DFT results

1. AbbA CbA ZrSSe/GaSe bilayer, ZrSSe on top with its S plane facing GaSe, then Zr, then Se, stacking listed bottom to top, anions in uppercase, layers strained to a common in-plane lattice constant: r2SCAN+rVV10 (remark: not checked against measurements) VB maximum position w.r.t. the vacuum above the slab (at 0.18 of the Γ→K segment) -6.070 eV, layer 1 character of the valence-band maximum (bottom layer = 1) 88 %, layer 2 character of the valence-band maximum (bottom layer = 1) 12 %, CBM at M vs. vacuum (top surface) -5.220 eV, layer-resolved CBM weight (layer 1, numbered bottom to top) 1 %, layer-resolved CBM weight (layer 2, numbered bottom to top) 99 %
2. a 6-layer stack of BN in Ab Ca Ab Bc Ab Bc stacking, sites lettered from the bottom, anions in capitals: rev-vdW-DF2 (remark: not checked against measurements) valence-band maximum (VBM) vs. vacuum above the slab -5.810 eV, vacuum-aligned CBM (top-side vacuum reference) -1.641 eV
3. an antiparallel bilayer of CdCl2 on HfSe2 in AbC BaC stacking, sites lettered from the bottom, anions in capitals, strained to a common lattice: HSE06 on r2SCAN+rVV10 geometries (remark: not checked against measurements) valence band edge E_v at the zone centre relative to the vacuum above the top surface -6.117 eV, layer 1 character of the valence-band maximum (bottom layer = 1) 100 %, layer 2 character of the valence-band maximum (bottom layer = 1) 0.00 %, CBM at M vs. vacuum (top surface) -4.758 eV, layer-resolved CBM weight (layer 1, numbered bottom to top) 100 %, layer-resolved CBM weight (layer 2, numbered bottom to top) 0.00 %
4. a bilayer of HfSSe (S-Hf-Se from the bottom) in AbC AbC stacking, sites lettered from the bottom, anions in capitals: HSE06 on r2SCAN+rVV10 geometries (remark: not checked against measurements) valence band edge E_v at the zone centre relative to the vacuum above the top surface -6.362 eV, layer 1 character of the valence-band maximum (bottom layer = 1) 28 %, layer 2 character of the valence-band maximum (bottom layer = 1) 72 %, CBM at M vs. vacuum (top surface) -4.892 eV, layer-resolved CBM weight (layer 1, numbered bottom to top) 66 %, layer-resolved CBM weight (layer 2, numbered bottom to top) 34 %
5. a parallel bilayer of CdCl2 on GaSe in AbbA CaB stacking, sites lettered from the bottom, anions in capitals, strained to a common lattice: DFT (LDA) (remark: not checked against measurements) valence-band maximum (VBM) vs. vacuum above the slab -5.894 eV, vacuum-aligned CBM (top-side vacuum reference) -4.104 eV
6. AbC BcA-stacked SnSSe/ZrSe2 heterobilayer with SnSSe on top, ordered S-Sn-Se from the bottom, stacking listed bottom to top, anions in uppercase, layers strained to a common in-plane lattice constant: rev-vdW-DF2 (remark: not checked against measurements; rough, as the gap is nearly or fully closed) valence-band maximum (VBM) vs. vacuum above the slab -5.541 eV, vacuum-aligned CBM (top-side vacuum reference) -5.399 eV
7. bilayer with HfS2 below and HfSSe above, AbC AcB stacking, HfSSe layered Se-Hf-S from the bottom, stacking listed bottom to top, anions in uppercase, layers strained to a common in-plane lattice constant: rev-vdW-DF2 (remark: not checked against measurements) valence-band maximum (VBM) vs. vacuum above the slab -5.830 eV, vacuum-aligned CBM (top-side vacuum reference) -5.251 eV
8. parallel bilayer of GaSe-type AlS in AbbA BccB stacking, site order: bottom to top, uppercase = anion: rev-vdW-DF2 (remark: not checked against measurements) valence-band maximum (VBM) vs. vacuum above the slab -6.201 eV, vacuum-aligned CBM (top-side vacuum reference) -4.372 eV
9. parallel bilayer of GaSe-type AlS on GaS in AbbA CaaC stacking, stacking listed bottom to top, anions in uppercase, layers strained to a common in-plane lattice constant: optB86b-vdW (remark: not checked against measurements) valence-band maximum (VBM) vs. vacuum above the slab -6.138 eV, vacuum-aligned CBM (top-side vacuum reference) -4.290 eV
10. a bilayer of SnSSe (S-Sn-Se from the bottom) on GaSe in AbbA CaB stacking, sites lettered from the bottom, anions in capitals, strained to a common lattice: DFT (LDA) (remark: not checked against measurements) valence-band maximum (VBM) vs. vacuum above the slab -5.650 eV, vacuum-aligned CBM (top-side vacuum reference) -5.353 eV
11. AbC BcA-stacked SnSSe/HfSe2 heterobilayer with SnSSe on top, ordered Se-Sn-S from the bottom, stacking listed bottom to top, anions in uppercase, layers strained to a common in-plane lattice constant: rev-vdW-DF2 with spin-orbit coupling (remark: not checked against measurements) valence band edge E_v at the zone centre relative to the vacuum above the top surface -5.934 eV, layer 1 character of the valence-band maximum (bottom layer = 1) 98 %, layer 2 character of the valence-band maximum (bottom layer = 1) 2 %, CBM at M vs. vacuum (top surface) -5.751 eV, layer-resolved CBM weight (layer 1, numbered bottom to top) 45 %, layer-resolved CBM weight (layer 2, numbered bottom to top) 55 %
12. bilayer of GaSe-type Ga2SSe (Se-Ga-Ga-S from the bottom) on ZrS2 in AbC BccB stacking, stacking listed bottom to top, anions in uppercase, layers strained to a common in-plane lattice constant: HSE06 on r2SCAN+rVV10 geometries (remark: not checked against measurements) VB maximum position w.r.t. the vacuum above the slab (at 0.21 of the Γ→K segment) -6.570 eV, layer 1 character of the valence-band maximum (bottom layer = 1) 8 %, layer 2 character of the valence-band maximum (bottom layer = 1) 92 %, CBM at M vs. vacuum (top surface) -5.303 eV, layer-resolved CBM weight (layer 1, numbered bottom to top) 99 %, layer-resolved CBM weight (layer 2, numbered bottom to top) 1 %
13. a bilayer of GaSe-type Ga2SSe (S-Ga-Ga-Se from the bottom) on SnS2 in AbC BccB stacking, sites lettered from the bottom, anions in capitals, strained to a common lattice: rev-vdW-DF2 (remark: not checked against measurements) valence-band maximum (VBM) vs. vacuum above the slab -6.000 eV, vacuum-aligned CBM (top-side vacuum reference) -5.180 eV
14. a bilayer of GaSe-type GaInTe2 (Te-In-Ga-Te from the bottom) on GaSe-type GaInTe2 (Te-Ga-In-Te from the bottom) in AbbA BaaB stacking, sites lettered from the bottom, anions in capitals: optB86b-vdW (remark: not checked against measurements) valence-band maximum (VBM) vs. vacuum above the slab -5.124 eV, vacuum-aligned CBM (top-side vacuum reference) -4.261 eV
15. SnS2-supported HfSSe layer (S-Hf-Se bottom to top) in AbC AbC registry, stacking listed bottom to top, anions in uppercase, layers strained to a common in-plane lattice constant: DFT (LDA) (remark: not checked against measurements) valence-band maximum (VBM) vs. vacuum above the slab -5.840 eV, vacuum-aligned CBM (top-side vacuum reference) -5.513 eV
16. van der Waals bilayer of WSSe in AbA BcB registry with the S sides of its two S-W-Se layers facing each other, at 8 GPa vertical pressure, sites listed from the bottom up, capitals for anions: rev-vdW-DF2 (remark: not checked against measurements) valence-band maximum (VBM) vs. vacuum above the slab -4.381 eV, vacuum-aligned CBM (top-side vacuum reference) -3.775 eV
17. bilayer of PtSSe (S-Pt-Se from the bottom) on PtSSe (Se-Pt-S from the bottom) in AcB CbA stacking, site order: bottom to top, uppercase = anion: HSE06 on r2SCAN+rVV10 geometries (remark: not checked against measurements) VB maximum position w.r.t. the vacuum above the slab (at 0.25 of the Γ→K segment) -5.640 eV, layer 1 character of the valence-band maximum (bottom layer = 1) 50 %, layer 2 character of the valence-band maximum (bottom layer = 1) 50 %, CBM with respect to the top-surface vacuum level (at 0.50 of the distance from Γ to M) -4.065 eV, layer-resolved CBM weight (layer 1, numbered bottom to top) 50 %, layer-resolved CBM weight (layer 2, numbered bottom to top) 50 %
18. a bilayer of GaSe-type Ga2SeTe (Se-Ga-Ga-Te from the bottom) on ZrSe2 in AbC AbbA stacking, sites lettered from the bottom, anions in capitals, strained to a common lattice: r2SCAN+rVV10 (remark: not checked against measurements) valence band edge E_v at the zone centre relative to the vacuum above the top surface -5.115 eV, layer 1 character of the valence-band maximum (bottom layer = 1) 0.00 %, layer 2 character of the valence-band maximum (bottom layer = 1) 100 %, CBM at M vs. vacuum (top surface) -4.761 eV, layer-resolved CBM weight (layer 1, numbered bottom to top) 98 %, layer-resolved CBM weight (layer 2, numbered bottom to top) 2 %
19. bilayer of GaSe-type GaInS2 (S-In-Ga-S from the bottom) on SnS2 in AbC AbbA stacking, stacking listed bottom to top, anions in uppercase, layers strained to a common in-plane lattice constant: HSE06 on r2SCAN+rVV10 geometries (remark: not checked against measurements) VB maximum position w.r.t. the vacuum above the slab (at 0.28 of the Γ→K segment) -6.616 eV, layer 1 character of the valence-band maximum (bottom layer = 1) 14 %, layer 2 character of the valence-band maximum (bottom layer = 1) 86 %, CBM at M vs. vacuum (top surface) -4.550 eV, layer-resolved CBM weight (layer 1, numbered bottom to top) 97 %, layer-resolved CBM weight (layer 2, numbered bottom to top) 3 %
20. a 4-layer stack of GaSe in AbbA CaaC BccB CbbC stacking, sites lettered from the bottom, anions in capitals: rev-vdW-DF2 with spin-orbit coupling (remark: not checked against measurements) VB maximum position w.r.t. the vacuum above the slab (at 0.11 of the Γ→K segment) -5.391 eV, layer 1 character of the valence-band maximum (bottom layer = 1) 18 %, layer 2 character of the valence-band maximum (bottom layer = 1) 38 %, layer 3 character of the valence-band maximum (bottom layer = 1) 32 %, layer 4 character of the valence-band maximum (bottom layer = 1) 12 %, CBM energy at the Γ point referenced to the top-surface vacuum level -4.379 eV
21. an SnS-type monolayer of PbGeS2 (Ge and S above, Pb and S below), relaxed from a polar start: DFT-r2SCAN (remark: not checked against measurements) valence-band maximum (VBM) vs. vacuum above the slab -5.550 eV, vacuum-aligned CBM (top-side vacuum reference) -3.955 eV
22. bilayer of WSiGeN4 (N-Si-N-W-N-Ge-N from the bottom) on WSiGeN4 (N-Ge-N-W-N-Si-N from the bottom) in AbBcBbA BcCaCcB stacking, site order: bottom to top, uppercase = anion: r2SCAN+rVV10 (remark: not checked against measurements) valence band edge E_v at the zone centre relative to the vacuum above the top surface -5.394 eV, layer 1 character of the valence-band maximum (bottom layer = 1) 95 %, layer 2 character of the valence-band maximum (bottom layer = 1) 5 %, conduction band minimum at K relative to the top vacuum level -3.747 eV, layer-resolved CBM weight (layer 1, numbered bottom to top) 0.00 %, layer-resolved CBM weight (layer 2, numbered bottom to top) 100 %
23. ML ZrS2 atop polar ML CuGaP2Se6, (√3×√3)R30° on (1×1), polar layer strained to fit, with ZrS2 on its Cu-bearing face and its dipole pointing toward that face: optB86b-vdW (remark: not checked against measurements) valence-band maximum (VBM) vs. vacuum above the slab -5.695 eV, vacuum-aligned CBM (top-side vacuum reference) -5.459 eV
24. 3-layer stack of α-In2Se3-type Ga2Se3 (fourfold side up) in AcBbA BaCcB CbAaC stacking, site order: bottom to top, uppercase = anion: rev-vdW-DF2 with spin-orbit coupling (remark: not checked against measurements; rough, as the gap is nearly or fully closed) valence band maximum at 0.29 of the way from Γ to M relative to the upper vacuum level -4.104 eV, layer 1 character of the valence-band maximum (bottom layer = 1) 100 %, layer 2 character of the valence-band maximum (bottom layer = 1) 0.00 %, layer 3 character of the valence-band maximum (bottom layer = 1) 0.00 %, CBM energy at the Γ point referenced to the top-surface vacuum level -4.170 eV, layer-resolved CBM weight (layer 1, numbered bottom to top) 100 %